Formula	Space group	System	Functional	Theoretical lowest direct bandgap [eV]	Directionally averaged hole effective mass (harmonic mean) [mₑ]
ScHI2	R3m	[1-100]–[0001] shear strain: +3%	HSE03	3.121	0.853